r2SCAN with semicore states run on amorphous InGaZnO4 of low density (4.75 g/cm³), Zn atom (bonded to 3 O at 1.84 to 2.00 Å), defect-free, quenched sample 8 (remark: such values missed their lab check; a learned potential made the glass) finished: quadrupole coupling C_Q of ⁶⁷Zn = 52.3 MHz